DFT results

Ni₂IrRuPt₄Si₈ (#8) was studied in DFT-PBEsol, where its mean separation ⟨d⟩ between iridium and its 10 closest neighbors equals 2.594 Å and its mean separation ⟨d⟩ between ruthenium and its 10 closest neighbors equals 2.579 Å.